Calculated properties

Within WC, NiCoHfSi2(100) surface (#119) (7.4 Å film) is found to have a workfunction of 4.51 eV.